Computed values

Ru(0001), with a quarter layer of O in hcp hollows (2×2), band of the W-O stretch of O bonded to Ru and W (one mode per cell) at the reacting site after the step WF6 → WF5* + F*, 1.0 nm² cell; rev-vdW-DF2 (remark: such values missed their lab check in r2SCAN+rVV10; the product may have lower forms); ω_harm: 842 1/cm
otherwise H-passivated (110) surface of Si, band of the Si-H stretch of SiH bonded to three Si (one mode per cell) beside the reacting site before the step H2O(g) → OH* + H* (at two bonded surface atoms (bare Si and bare Si)), cell area 1.3 nm²; PBEsol; ω_harm: 2079 1/cm
2H-MoS2 (P63/mmc), N on S's site next to Se on S's site, 2H polytype, at the measured lattice, charge 0, C1 symmetry, local vibrational mode: the 2nd highest of 4; PBEsol; harmonic vibrational wavenumber: 562 1/cm
hydroxyl-covered monoclinic ZrO2(001) with 7.5 bridged OH groups per nm², band of the symmetric Zr-O stretch of OH bonded to Hf and two Zr (one mode per cell) at the reacting site after the step O-H* + HfCl4 → O-HfCl3* + HCl, cell area 1.1 nm²; r2SCAN+rVV10 (remark: such values missed their lab check in r2SCAN+rVV10; the product may have lower forms; less sure, as it couples to atoms that were held); ω_harm: 412 1/cm; harmonic frequency with H replaced by D: 390 1/cm
OH-terminated α-cristobalite SiO2(101) with 4.9 single Si-OH groups per nm², band of the Si-O stretch of OH bonded to Hf and Si (one mode per cell) at the reacting site after the step O-HfCl3* + H2S → O-HfCl2(SH)* + HCl (earlier: HfCl4 binds at O-H and loses Cl as HCl), cell area 1.6 nm²; rev-vdW-DF2 (remark: such values missed their lab check in r2SCAN+rVV10; the product may have lower forms); ω_harm: 795 1/cm
β-Si3N4(0001) with 6.0 NH2/nm² and 6.0 NH/nm², band of the antisymmetric Si-N stretch of N bonded to Hf and two Si (one mode per cell) at the reacting site after the step N-H* + N-Hf(NH2)3* → (N)2Hf(NH2)2* + NH3 (earlier: HfCl4 binds at N-H and loses Cl as HCl, then NH3 replaces the grafted group's Cl with NH2, releasing HCl (three times)), cell area 1.5 nm²; rev-vdW-DF2 (remark: such values missed their lab check in r2SCAN+rVV10; the product may have lower forms); ω_harm: 1095 1/cm
bare molybdenum (110) substrate, band of the twist of CH2 bonded to C and Ru (mixed with the rock of CH2 bonded to C and Ru; the lower in wavenumber of 2 such; one mode per cell) at the reacting site after the step Ru(dmbd)(CO)3 → Ru(dmbd)(CO)2* + CO* (dmbd = 2,3-dimethylbutadiene), cell area 1.1 nm²; r2SCAN+rVV10 (remark: such values missed their lab check in r2SCAN+rVV10; the product may have lower forms); ω_harm: 746 1/cm
hydroxylated monoclinic HfO2(-111), with 2.3 terminal OH and 2.3 bridging OH per nm², band of the C-H stretch of CH3 bonded to Al and Hf (the higher in wavenumber of 2 such; one mode per cell) at the reacting site after the step O-H* + AlMe3 → O-AlMe2* + CH4, 1.3 nm² cell; PBEsol (remark: such values missed their lab check in r2SCAN+rVV10; the product may have lower forms); ω_harm: 2946 1/cm
a-InGaZnO4 terminated by OH at an areal density of 6.9 nm⁻², band of the scissor of CH2 bonded to C and N (mixed with the antisymmetric deformation of CH3 bonded to C; 2 modes per cell) at the reacting site before the step O-H* + O-SiH2(NEt2)* → (O)2SiH2* + HNEt2 (earlier: SiH2(NEt2)2 binds at O-H and loses NEt2 as HNEt2), cell area 1.2 nm²; PBEsol (remark: such values missed their lab check in r2SCAN+rVV10; one small patch, and a learned potential made the glass); mean harmonic wavenumber weighted by IR intensity: 1425 1/cm
beta-Ga2O3, defect pair of a zirconium-on-gallium substitution and an interstitial hydrogen atom, charge 0, at a 6-fold site of Ga, Cs symmetry, local vibrational mode: the 2nd highest of 3; RPBE at r2SCAN's lattice; harmonic frequency calculated in the 80-atom host supercell with one k-point: 1313 1/cm
cubic GaAs, defect pair of a boron-on-gallium substitution and a zinc-on-gallium substitution, charge -1, Cs symmetry, local vibrational mode: the 2nd highest of 3; PBEsol at r2SCAN's lattice; harmonic frequency calculated in the 64-atom host supercell with one k-point: 501 1/cm
bare rhodium (111) substrate, band of the bend of CH bonded to two C and Co (mixed with the C-C stretch of CH bonded to two C and Co; the 3rd highest in wavenumber of 6 such; 2 modes per cell) at the reacting site after the step CoCp(CO)2 → Co(C5H5)(CO)* + CO*, cell area 1.0 nm²; r2SCAN+rVV10 (remark: such values missed their lab check in r2SCAN+rVV10; the product may have lower forms); mean harmonic wavenumber weighted by IR intensity: 1063 1/cm; harmonic frequency with H replaced by D: 754 1/cm
hydroxylated α-Al2O3(0001), with 15.3 bridging OH per nm², band of the bend of OH bonded to two Al (the 3rd highest in wavenumber of 4 such; one mode per cell) at the reacting site after the step O-H* + MoF6 → O-MoF5* + HF, 1.4 nm² cell; rev-vdW-DF2 (remark: such values missed their lab check in r2SCAN+rVV10; the product may have lower forms); ω_harm: 780 1/cm
4H-SiC, defect pair of an aluminum-on-silicon substitution and an interstitial oxygen atom, 4H polytype, charge 0, Cs symmetry, local vibrational mode: the 2nd highest of 2, mostly of atoms other than the defect's O; PBEsol at r2SCAN's lattice (remark: may lie within the host's longitudinal optical band); harmonic vibrational wavenumber: 983 1/cm
ZB InP, defect pair of a boron-on-indium substitution and an interstitial hydrogen atom, charge -1, C3v symmetry, local vibrational mode: the 3rd highest of 7 found about its light atoms, 2-fold degenerate; HSE06 at r2SCAN's lattice (remark: the defect has a further local mode, which wasn't calculated); harmonic frequency calculated in the 64-atom host supercell with one k-point: 560 1/cm
hexagonal GaN, defect pair of a phosphorus-on-nitrogen substitution and a missing nitrogen atom, charge +1, C1 symmetry, local vibrational mode: the 3rd highest of 3, mainly a stretch of Ga-P, in a phonon gap; PBEsol at r2SCAN's lattice (remark: its lab check passed, but had no case like this); harmonic vibrational wavenumber: 435 1/cm
wurtzite AlN (P6_3mc), defect pair of a boron-on-aluminum substitution and a zirconium-on-aluminum substitution, charge -1, Cs symmetry, local vibrational mode: the 2nd highest of 2; HSE06 at r2SCAN's lattice (remark: may lie within the host's longitudinal optical band); harmonic vibrational wavenumber: 972 1/cm
Ir(111) with a (2×2) O adlayer at quarter-monolayer coverage in fcc hollows, band of the bend of CH bonded to two C and Ir (the 6th highest in wavenumber of 6 such; 3 modes per cell) at the reacting site after the step RuCp2 → Ru(C5H5)* + C5H5*, cell area 1.0 nm²; r2SCAN+rVV10 (remark: such values missed their lab check in r2SCAN+rVV10; the product may have lower forms); mean harmonic wavenumber weighted by IR intensity: 863 1/cm; harmonic frequency with H replaced by D: 633 1/cm
bixbyite In2O3 (Ia-3), defect pair of a nitrogen-on-oxygen substitution and a zinc-on-indium substitution, charge +3, C1 symmetry, local vibrational mode: the 2nd highest of 3, an asymmetric O-N-O stretch; PBEsol at r2SCAN's lattice (remark: its lab check passed, but had no case like this); harmonic vibrational wavenumber: 971 1/cm